We ran PBEsol on HSE06 geometries on a niobium-on-gallium substitution (Nb_Ga) in hexagonal GaN (charge +1, spin 1/2, about C1 symmetry, nucleus: Ga with 4 N at 1.93 to 1.97 Å, 3.18 Å from the atom with the most spin) (remark: the isotropic part lacks core polarization) and found that its ⁶⁹Ga isotropic hyperfine coupling is 146 MHz and its anisotropic part (A∥ − a_iso)/2 of the ⁶⁹Ga hyperfine interaction is 3.48 MHz.